First-principles data

- amorphous indium gallium zinc oxide with an atomic ratio of In:Ga:Zn = 4:1:1, O atom (neighbours Zn at 2.00 Å (which has 4 O), In at 2.11 Å (5 O), In at 2.36 Å (5 O), In at 2.41 Å (5 O)), quenched structure 3, no defects, broadening of 1 eV, energy axis shifted so the ZnO peak matches experiment: LAK with a full core hole on r2SCAN geometries (remark: not checked against measurements; a learned potential made the glass) O K-edge XANES peak height (absolute cross section, peak 1 of 2) 1.26 Mb, X-ray absorption cross-section σ at the 2nd of 2 O K-edge peaks 0.71 Mb
- 2,2,6,6-tetramethyl-3,5-heptanedione (enol) adsorbed on amorphous Si3N4 with 4.3 NH2 and 4.3 NH per nm², molecular adsorption, coverage 0.43 nm⁻²: r2SCAN+rVV10 (remark: one small patch, and a learned potential made the glass; the surface is metastable, as it has a lower form; at best metastable, as a reacted form is lower in r2SCAN+rVV10) net atoms-in-molecules (Bader) charge on the adsorbate -0.02 e, vacuum level shift ΔE_vac due to adsorption -0.23 eV